## Sc6ZrSe8 (I4/mmm, No. 139)
DFT-LDA results
mean density of states in a window of roughly ±0.4 eV centred on E_F: 0.590 states/eV per atom

## Rh7Pt (Immm, No. 71)
DFT (PBEsol) results
mean density of states in a window of roughly ±0.4 eV centred on E_F: 1.430 states/eV per atom